Computed values

| Formula | Symmetry | Functional | G-modulus [GPa] | Modulus of elasticity [GPa] | Poisson's ratio σ | ρ [g/cm^3] | B [GPa] | Ranganathan–Ostoja-Starzewski anisotropy index | lab value |
|---|---|---|---|---|---|---|---|---|---|
| Cu3Hf | Pmmn | r2SCAN | 44.6 | 122 | 0.37 | 11 | 155 | 0.57 | - |
| AlGa2Ti2 | P4/m | r2SCAN | 82.9 | 202 | 0.22 | 5.60 | 120 | 0.30 | - |
| Ti4Rb2H3F21 | P-1 | r2SCAN | 6.7 | 17.0 | 0.27 | 2.84 | 11.1 | 2.7 | - |
| Pd9NiTi2 | P4/mmm | r2SCAN | 72.6 | 193 | 0.33 | 10.5 | 185 | 1.2 | - |
| CuNiMn2Sb2 | R3m | r2SCAN | 50.8 | 130 | 0.28 | 7.34 | 101 | 0.15 | - |
| GaAuPdMg | F-43m | r2SCAN | 29.1 | 81.0 | 0.39 | 10.4 | 122 | 4.0 | - |
| Ga2Pt4ZrSc | P-6m2 | r2SCAN | 58.3 | 158 | 0.35 | 12.8 | 177 | 0.18 | - |
| Fe4HfGe6 | I-42m | r2SCAN | 91.1 | 219 | 0.20 | 8.61 | 124 | 0.13 | - |
| half-Heusler IrZrAs | F-43m | r2SCAN | 67.7 | 179 | 0.32 | 10.4 | 170 | 0.10 | - |
| MgCaSr2Se4 | P2/m | r²SCAN+rVV10 | 32.6 | 81.1 | 0.24 | 4.33 | 52.5 | 0.22 | - |
| Ni7Ge4 | Imm2 | r2SCAN | 60.2 | 163 | 0.35 | 8.80 | 178 | 0.50 | - |
| Rh2Th | P63/mmc | r2SCAN | 31.4 | 88.3 | 0.41 | 12.8 | 155 | 1.1 | - |
| Ca2Zn15In2 | R-3m | r2SCAN | 47.1 | 117 | 0.24 | 6.72 | 75.2 | 0.03 | - |
| Cu2Cs3Br5 | Pnma | r²SCAN+rVV10 | 7.3 | 19.0 | 0.30 | 4.44 | 15.7 | 0.44 | - |
| Gd2BaO4 | Fd-3m | r2SCAN | 32.2 | 87.7 | 0.36 | 6.67 | 107 | 1.0 | - |
| AlBaSi5O2N7 | P1 | r2SCAN | 93.5 | 236 | 0.26 | 3.69 | 161 | 0.49 | - |
| BaBe(PO4)F | Cc | r2SCAN | 41.6 | 106 | 0.28 | 4.34 | 78.3 | 0.24 | BaBe(PO4)F (babefphite): density = 4.31 g/cm³ |
| GaIn2Sr3Ba3 | P-62m | r2SCAN | 8.1 | 21.3 | 0.32 | 4.28 | 19.2 | 0.90 | - |
| CoHfSi | Pnma | r2SCAN | 106 | 266 | 0.26 | 10.3 | 180 | 0.44 | - |
| AgRhCa | Imma | r2SCAN | 38.1 | 101 | 0.33 | 7.18 | 97.2 | 0.54 | - |
| Al6Zr10O | P-31m | r2SCAN | 48.9 | 127 | 0.30 | 5.49 | 102 | 0.84 | - |
| In3Au2MgCa2 | Cm | r2SCAN | 32.2 | 82.1 | 0.28 | 7.43 | 60.6 | 0.41 | - |
| Sc5As4Se | Immm | r2SCAN | 63.1 | 154 | 0.22 | 4.89 | 91.4 | 0.33 | - |
| AlAg3La2 | Cm | r2SCAN | 18.9 | 51.5 | 0.36 | 7.18 | 61.3 | 0.43 | - |